DFT results

Within DFT-r2SCAN, tetragonal Ta₂Bi₂SrO₉ (biaxial ε∥ = -2%, (001) plane) is found to have a harmonic average of the effective mass of holes over crystal directions of 1.710 m_e, an E_strained − E_unstrained of 12.89 meV per atom and a mean in-plane stress σ∥ (positive = tensile) of -7.607 GPa.